Simulation summary

crystal	symmetry	theory	calculated minimum direct band gap [eV]
trigonal ZrHfS4	P-3m1	TASK	2.257